First-principles data

- rhombohedral TaSrN2 (space group R-3m, #166): RPA@r2SCAN formation energy -1.10 eV atom⁻¹